Computed values

| Compound | Symmetry | Case | Functional | Remark | Result |
|---|---|---|---|---|---|
| GaAlBi2 | R3m | - | DFT (r2SCAN) | - | density of states within about 0.4 eV of the Fermi level 0.062 states/eV per atom |
| Ba2AuGa3Ge4 | P-4m2 | neutral Au-on-Ga antisite defect (5-fold site), cell size N_atoms = 40 | hybrid DFT (HSE06) | - | density of states within about 0.4 eV of the Fermi level 0.273 states/eV per atom |
| Ca2CoCuN2 | Pmmm | neutral N vacancy defect (next to 2 Co), cell size N_atoms = 24 | DFT-PBEsol | - | density of states within about 0.4 eV of the Fermi level 0.616 states/eV per atom; net spin moment of the cell 0.000 μB; largest spin moment on one atom 0.987 μB |
| Fe3Pt4PdNi4 | Pm | neutral C interstitial, cell size N_atoms = 24 | HSE12s | doubtful: the cells may be in different spin or electronic states, so their differences needn't come from the stated change | density of states within about 0.4 eV of the Fermi level 0.240 states/eV per atom; spin polarisation near the Fermi level -14.88 %; net spin moment of the cell 32.27 μB; largest spin moment on one atom 3.809 μB |
| MnFe6CoB4 | Cmm2 | - | HSE12 | - | density of states within about 0.4 eV of the Fermi level 0.235 states/eV per atom; spin polarisation near the Fermi level -5.48 %; largest spin moment on one atom 3.356 μB |
| Sc4As3Te | P63/mmc | - | r2SCAN+SOC | - | density of states within about 0.4 eV of the Fermi level 0.318 states/eV per atom |
| 1T-SiTe2 | P-3m1 | Pd substituting for Si, 1 in 9 | r2SCAN+rVV10 | - | density of states within about 0.4 eV of the Fermi level 0.321 states/eV per atom |
| Hf4Zr2FeAs2 | Amm2 | - | mBEEF | - | density of states within about 0.4 eV of the Fermi level 0.776 states/eV per atom; energy of mixing from Zr6FeAs2 and Hf6FeAs2 in the P-62m structure 34.90 meV/atom |